Calculated properties

According to scalar-relativistic r2SCAN, an isolated system of one neutral zirconium atom and one neutral niobium atom (lowest state found, E_int/V_nn, with V_nn the nuclear repulsion energy) (remark: not checked against measurements; r2SCAN's free Zr atom has a configuration that isn't the lowest in CCSD(T)) has a screening function Φ(R = 1.6 Å) of 0.000418, a screening function Φ(R = 1.8 Å) of -6.53e-05 and a screening function Φ(R = 2 Å) of -0.000239.
At the scalar-relativistic r2SCAN level, an isolated pair of neutral Li and Sb atoms (lowest electronic state found, the interaction energy over the bare nuclei's repulsion) (remark: not checked against measurements) shows a screening function Φ(R = 0.8 Å) of 0.0304, a screening function Φ(R = 0.9 Å) of 0.0217, a screening function Φ(R = 1 Å) of 0.0158, a screening function Φ(R = 1.1 Å) of 0.0117, a screening function Φ(R = 1.2 Å) of 0.00883 and a screening function Φ(R = 1.3 Å) of 0.00676.
According to scalar-relativistic r2SCAN, an isolated pair of neutral Tc and Cs atoms (lowest electronic state found, the interaction energy over the bare nuclei's repulsion) (remark: not checked against measurements) has a screening function Φ(R = 0.35 Å) of 0.0911, a screening function Φ(R = 0.4 Å) of 0.0718, a screening function Φ(R = 0.45 Å) of 0.0583, a screening function Φ(R = 0.5 Å) of 0.0482, a screening function Φ(R = 0.6 Å) of 0.0330 and a screening function Φ(R = 0.7 Å) of 0.0223.
At the scalar-relativistic r2SCAN level, an isolated pair of neutral Ag and Sb atoms (lowest electronic state found, the interaction energy over the bare nuclei's repulsion) (remark: not checked against measurements) shows a screening function Φ(R = 0.8 Å) of 0.0155, a screening function Φ(R = 0.9 Å) of 0.0110, a screening function Φ(R = 1 Å) of 0.00789, a screening function Φ(R = 1.1 Å) of 0.00565, a screening function Φ(R = 1.2 Å) of 0.00395 and a screening function Φ(R = 1.3 Å) of 0.00274.
According to scalar-relativistic r2SCAN, an isolated system of one neutral lithium atom and one neutral technetium atom (lowest state found, E_int/V_nn, with V_nn the nuclear repulsion energy) (remark: not checked against measurements; r2SCAN's free Tc atom has a configuration that isn't the lowest in CCSD(T)) has a screening function Φ(R = 1.2 Å) of 0.00634, a screening function Φ(R = 1.3 Å) of 0.00453, a screening function Φ(R = 1.4 Å) of 0.00325, a screening function Φ(R = 1.5 Å) of 0.00221, a screening function Φ(R = 1.6 Å) of 0.00148 and a screening function Φ(R = 1.8 Å) of 0.000588.
At the scalar-relativistic r2SCAN level, an isolated system of one neutral phosphorus atom and one neutral gold atom (lowest state found, E_int/V_nn, with V_nn the nuclear repulsion energy) (remark: not checked against measurements) shows a screening function Φ(R = 2 Å) of -0.000295.
At the scalar-relativistic r2SCAN level, an isolated system of one neutral cadmium atom and one neutral rhenium atom (lowest state found, E_int/V_nn, with V_nn the nuclear repulsion energy) (remark: not checked against measurements; lacks spin-orbit coupling, which matters here) shows a screening function Φ(R = 1.1 Å) of 0.00362, a screening function Φ(R = 1.2 Å) of 0.00258, a screening function Φ(R = 1.3 Å) of 0.00185, a screening function Φ(R = 1.4 Å) of 0.00134, a screening function Φ(R = 1.5 Å) of 0.000970 and a screening function Φ(R = 1.6 Å) of 0.000698.
According to scalar-relativistic r2SCAN, an isolated system of one neutral fluorine atom and one neutral mercury atom (lowest state found, E_int/V_nn, with V_nn the nuclear repulsion energy) (remark: not checked against measurements) has a screening function Φ(R = 2 Å) of -0.000323.
At the scalar-relativistic r2SCAN level, an isolated pair of neutral Zn and Pb atoms (lowest electronic state found, the interaction energy over the bare nuclei's repulsion) (remark: not checked against measurements; lacks spin-orbit coupling, which matters here) shows a screening function Φ(R = 1.1 Å) of 0.00407, a screening function Φ(R = 1.2 Å) of 0.00281, a screening function Φ(R = 1.3 Å) of 0.00194, a screening function Φ(R = 1.4 Å) of 0.00134, a screening function Φ(R = 1.5 Å) of 0.000922 and a screening function Φ(R = 1.6 Å) of 0.000628.
According to scalar-relativistic r2SCAN, an isolated pair of neutral Fe and I atoms (lowest electronic state found, the interaction energy over the bare nuclei's repulsion) (remark: not checked against measurements) has a screening function Φ(R = 0.7 Å) of 0.0231, a screening function Φ(R = 0.8 Å) of 0.0163, a screening function Φ(R = 0.9 Å) of 0.0116, a screening function Φ(R = 1 Å) of 0.00819, a screening function Φ(R = 1.1 Å) of 0.00570 and a screening function Φ(R = 1.2 Å) of 0.00404.
At the scalar-relativistic r2SCAN level, an isolated pair of neutral Cr and Ba atoms (lowest electronic state found, the interaction energy over the bare nuclei's repulsion) (remark: not checked against measurements) shows a screening function Φ(R = 0.7 Å) of 0.0233, a screening function Φ(R = 0.8 Å) of 0.0166, a screening function Φ(R = 0.9 Å) of 0.0118, a screening function Φ(R = 1 Å) of 0.00817, a screening function Φ(R = 1.1 Å) of 0.00580 and a screening function Φ(R = 1.2 Å) of 0.00416.
According to scalar-relativistic r2SCAN, an isolated system of one neutral sulfur atom and one neutral silver atom (lowest state found, E_int/V_nn, with V_nn the nuclear repulsion energy) (remark: not checked against measurements) has a screening function Φ(R = 2 Å) of -0.000347 and a screening function Φ(R = 2.2 Å) of -0.000491.
According to scalar-relativistic r2SCAN, an isolated system of one neutral titanium atom and one neutral germanium atom (lowest state found, E_int/V_nn, with V_nn the nuclear repulsion energy) (remark: not checked against measurements) has a screening function Φ(R = 0.25 Å) of 0.189, a screening function Φ(R = 0.3 Å) of 0.147, a screening function Φ(R = 0.35 Å) of 0.118, a screening function Φ(R = 0.4 Å) of 0.0963, a screening function Φ(R = 0.45 Å) of 0.0760 and a screening function Φ(R = 0.5 Å) of 0.0599.
At the scalar-relativistic r2SCAN level, an isolated system of one neutral yttrium atom and one neutral gold atom (lowest state found, E_int/V_nn, with V_nn the nuclear repulsion energy) (remark: not checked against measurements) shows a screening function Φ(R = 0.35 Å) of 0.0821, a screening function Φ(R = 0.4 Å) of 0.0646, a screening function Φ(R = 0.45 Å) of 0.0510, a screening function Φ(R = 0.5 Å) of 0.0402, a screening function Φ(R = 0.6 Å) of 0.0261 and a screening function Φ(R = 0.7 Å) of 0.0177.
According to scalar-relativistic r2SCAN, an isolated system of one neutral phosphorus atom and one neutral lutetium atom (lowest state found, E_int/V_nn, with V_nn the nuclear repulsion energy) (remark: not checked against measurements) has a screening function Φ(R = 1.2 Å) of 0.00374, a screening function Φ(R = 1.3 Å) of 0.00259, a screening function Φ(R = 1.4 Å) of 0.00178, a screening function Φ(R = 1.5 Å) of 0.00118, a screening function Φ(R = 1.6 Å) of 0.000726 and a screening function Φ(R = 1.8 Å) of 8.77e-05.
According to scalar-relativistic r2SCAN, an isolated system of one neutral gallium atom and one neutral xenon atom (lowest state found, E_int/V_nn, with V_nn the nuclear repulsion energy) (remark: not checked against measurements) has a screening function Φ(R = 0.7 Å) of 0.0233, a screening function Φ(R = 0.8 Å) of 0.0162, a screening function Φ(R = 0.9 Å) of 0.0112, a screening function Φ(R = 1 Å) of 0.00785, a screening function Φ(R = 1.1 Å) of 0.00564 and a screening function Φ(R = 1.2 Å) of 0.00415.
According to scalar-relativistic r2SCAN, an isolated system of one neutral hafnium atom and one neutral gold atom (lowest state found, E_int/V_nn, with V_nn the nuclear repulsion energy) (remark: not checked against measurements; lacks spin-orbit coupling, which matters here) has a screening function Φ(R = 1.1 Å) of 0.00246, a screening function Φ(R = 1.2 Å) of 0.00168, a screening function Φ(R = 1.3 Å) of 0.00114, a screening function Φ(R = 1.4 Å) of 0.000771, a screening function Φ(R = 1.5 Å) of 0.000512 and a screening function Φ(R = 1.6 Å) of 0.000331.
According to scalar-relativistic r2SCAN, an isolated system of one neutral lithium atom and one neutral bromine atom (lowest state found, E_int/V_nn, with V_nn the nuclear repulsion energy) (remark: not checked against measurements) has a screening function Φ(R = 0.1 Å) of 0.487, a screening function Φ(R = 0.125 Å) of 0.423, a screening function Φ(R = 0.15 Å) of 0.368, a screening function Φ(R = 0.2 Å) of 0.280, a screening function Φ(R = 0.25 Å) of 0.219 and a screening function Φ(R = 0.3 Å) of 0.177.
According to scalar-relativistic r2SCAN, an isolated system of one neutral manganese atom and one neutral technetium atom (lowest state found, E_int/V_nn, with V_nn the nuclear repulsion energy) (remark: not checked against measurements) has a screening function Φ(R = 0.25 Å) of 0.176, a screening function Φ(R = 0.3 Å) of 0.138, a screening function Φ(R = 0.35 Å) of 0.108, a screening function Φ(R = 0.4 Å) of 0.0857, a screening function Φ(R = 0.45 Å) of 0.0690 and a screening function Φ(R = 0.5 Å) of 0.0561.
According to scalar-relativistic r2SCAN, an isolated system of one neutral aluminum atom and one neutral cadmium atom (lowest state found, E_int/V_nn, with V_nn the nuclear repulsion energy) (remark: not checked against measurements) has a screening function Φ(R = 1.8 Å) of 0.000851, a screening function Φ(R = 2 Å) of 0.000376, a screening function Φ(R = 2.2 Å) of 0.000101, a screening function Φ(R = 2.4 Å) of -4.79e-05 and a screening function Φ(R = 2.6 Å) of -0.000118.
According to scalar-relativistic r2SCAN, an isolated system of one neutral argon atom and one neutral tantalum atom (lowest state found, E_int/V_nn, with V_nn the nuclear repulsion energy) (remark: not checked against measurements; lacks spin-orbit coupling, which matters here) has a screening function Φ(R = 1 Å) of 0.00747, a screening function Φ(R = 1.1 Å) of 0.00542, a screening function Φ(R = 1.2 Å) of 0.00394, a screening function Φ(R = 1.3 Å) of 0.00288, a screening function Φ(R = 1.4 Å) of 0.00210 and a screening function Φ(R = 1.5 Å) of 0.00153.
According to scalar-relativistic r2SCAN, an isolated system of one neutral niobium atom and one neutral mercury atom (lowest state found, E_int/V_nn, with V_nn the nuclear repulsion energy) (remark: not checked against measurements) has a screening function Φ(R = 0.8 Å) of 0.0121, a screening function Φ(R = 0.9 Å) of 0.00829, a screening function Φ(R = 1 Å) of 0.00573, a screening function Φ(R = 1.1 Å) of 0.00402, a screening function Φ(R = 1.2 Å) of 0.00286 and a screening function Φ(R = 1.3 Å) of 0.00205.
At the scalar-relativistic r2SCAN level, an isolated system of one neutral arsenic atom and one neutral barium atom (lowest state found, E_int/V_nn, with V_nn the nuclear repulsion energy) (remark: not checked against measurements) shows a screening function Φ(R = 0.7 Å) of 0.0233, a screening function Φ(R = 0.8 Å) of 0.0161, a screening function Φ(R = 0.9 Å) of 0.0113, a screening function Φ(R = 1 Å) of 0.00819, a screening function Φ(R = 1.1 Å) of 0.00605 and a screening function Φ(R = 1.2 Å) of 0.00450.
At the scalar-relativistic r2SCAN level, an isolated system of one neutral carbon atom and one neutral technetium atom (lowest state found, E_int/V_nn, with V_nn the nuclear repulsion energy) (remark: not checked against measurements; r2SCAN's free Tc atom has a configuration that isn't the lowest in CCSD(T)) shows a screening function Φ(R = 0.7 Å) of 0.0334, a screening function Φ(R = 0.8 Å) of 0.0217, a screening function Φ(R = 0.9 Å) of 0.0132, a screening function Φ(R = 1 Å) of 0.00754, a screening function Φ(R = 1.1 Å) of 0.00379 and a screening function Φ(R = 1.2 Å) of 0.00129.